First-principles data

glassy Fe–B–P (69 at.% Fe, 7 at.% B and 24 at.% P)
functional: r2SCAN
remark: a learned potential made the glass; this method failed its lab check
phononic thermal conductivity k_ph at 300 K: 0.80 W/m-K

glassy Fe–Co–B (49 at.% Fe, 31 at.% Co and 20 at.% B)
functional: r2SCAN
remark: a learned potential made the glass; this method failed its lab check
phononic thermal conductivity k_ph at 300 K: 0.91 W/m-K

amorphous Co56Si16Zr15B13
functional: r2SCAN
remark: a learned potential made the glass; this method failed its lab check
phononic thermal conductivity k_ph at 300 K: 0.71 W/m-K

glassy Co–Fe–P (44 at.% Co, 36 at.% Fe and 20 at.% P)
functional: r2SCAN
remark: a learned potential made the glass; this method failed its lab check
phononic thermal conductivity k_ph at 300 K: 0.87 W/m-K